HSE06 predicts that LaAl₂SnSi [No. 63] (remark: doubtful: the cell and its end members may not have kept one structure) has a ΔH_mix relative to LaAl₂Si₂ (I4/mmm) and LaAl₂Sn₂ (I4/mmm) of 32.76 meV per atom.